According to HSE06, of the electrons alone, at long wavelengths, BeHg$_{2}$BiF$_{7}$ [Pc, monoclinic] has a birefringence Δn of 0.291 and a refraction index of 1.674. According to r²SCAN, of the electrons alone, at long wavelengths, Rb2AuAs [Cmcm] has a birefringence Δn of 0.638 and a refraction index of 2.480. At the r²SCAN, of the electrons alone, at long wavelengths level, IrTiP [F$\bar{4}$3m, cubic] shows a birefringence Δn of 0.000 and a refraction index of 3.966. At the r²SCAN, of the electrons alone, at long wavelengths level, sodium metaborate [Cmc2$_{1}$, orthorhombic] shows a birefringence Δn of 0.131 and a refraction index of 1.474. As measured, NaBO2 (R-3c) has a refractive index of 1.461 (at 589 nm, least principal value). At the r²SCAN, of the electrons alone, at long wavelengths level, SnGa$_{2}$SiS$_{6}$ [P1, triclinic] shows a birefringence Δn of 0.192 and a refraction index of 2.413. At the r²SCAN, of the electrons alone, at long wavelengths level, BeN$_{3}$Cl [Pnma, orthorhombic] shows a birefringence Δn of 0.314 and a refraction index of 1.670. At the r²SCAN, of the electrons alone, at long wavelengths level, caesium metagermanate [C2/m, monoclinic] shows a birefringence Δn of 0.068 and a refraction index of 1.698. At the r²SCAN, of the electrons alone, at long wavelengths level, dipotassium pentaselenide [Cmcm, orthorhombic] shows a birefringence Δn of 0.356 and a refraction index of 2.889. According to r²SCAN, of the electrons alone, at long wavelengths, diantimony trisulfide [P2$_{1}$/m, monoclinic] has a birefringence Δn of 0.720 and a refraction index of 3.269. In experiments on Sb2S3 (amorphous), the refractive index is 3.148 (at 633 nm, ellipsometry). In experiments on Sb2S3 (stibnite, Pnma), the size of the birefringence is 0.75 (single crystal, at 589 nm, difference of two measured principal indices). According to r²SCAN, of the electrons alone, at long wavelengths, CsK2OI [P4/mmm] has a birefringence Δn of 0.069 and a refraction index of 1.758. At the r²SCAN, of the electrons alone, at long wavelengths level, potassium hexafluoroarsenate(V) [R3m, rhombohedral] shows a birefringence Δn of 0.021 and a refraction index of 1.343. At the r²SCAN, of the electrons alone, at long wavelengths level, PdNaCsP$_{2}$ [C2/m, monoclinic] shows a birefringence Δn of 0.842 and a refraction index of 2.357. At the r²SCAN, of the electrons alone, at long wavelengths level, AuLiSe [Cmcm, orthorhombic] shows a birefringence Δn of 0.771 and a refraction index of 2.542. At the r²SCAN, of the electrons alone, at long wavelengths level, ZrS$_{3}$C$_{2}$N$_{2}$ [P$\bar{1}$, triclinic] shows a birefringence Δn of 0.492 and a refraction index of 2.235. At the r²SCAN, of the electrons alone, at long wavelengths level, IrReAs2Te2 [P21] shows a birefringence Δn of 0.388 and a refraction index of 4.686. At the r²SCAN, of the electrons alone, at long wavelengths level, ZnLiI$_{7}$ [P1, triclinic] shows a birefringence Δn of 1.199.